Computed values

compound	space group	system	functional	remark	density of states within about 0.4 eV of the Fermi level [states/eV per atom]
As1 Cu3 Se4	I-42m, #121	vanadium replacing copper (site 2 of 2), 16.7% V-doped	r2SCAN+SOC	doubtful: the average over energy may be far from the value at the Fermi level itself, and can even change the other way	0.324